Computed values

- Cr$_2$V (P2$_1$/m): r2SCAN meta-GGA R at 589 nm 61.10 %, 589 nm refractive index 4.042, imaginary part of the refractive index at 589 nm 4.018, 193 nm refractive index 0.662, imaginary part of the refractive index at 193 nm 2.530
- PbNiK$_2$O$_4$ (P2/m): HSE06 hybrid DFT hole effective mass m$_h$* harmonically averaged over directions 1.436 mₑ, largest local magnetic moment (spin contribution) 1.752 μ_B